Calculations on C interstitial near the amorphous HfO2/amorphous In3GaZn2O8 interface (0.9 Å into the amorphous In3GaZn2O8 from interface 2, bonded to 3 O at charge +4, bonded to 1 In + 2 O at charge +2) with TASK (remark: one site in one model; a metastable level in HSE06; the glass itself may hold the carrier; includes a wider rearrangement of the stack; not converged with the cell's size; the same calculation in HSE06 missed its lab check) yield a (+3/+2) charge transition level above the a-In3GaZn2O8 VBM of 1.34 eV.